DFT results

r²SCAN+U predicts that Co3As2O6 in I-43m has a volume of 15.2 Å^3/atom. r²SCAN+U gives orthorhombic NaUO2Br2 in Amm2 a largest local moment of 0.92 μ_B, a μ0M of 0.00 T and an energy gain of the FM state over the most stable alternative spin configuration of -17 meV per magnetic atom.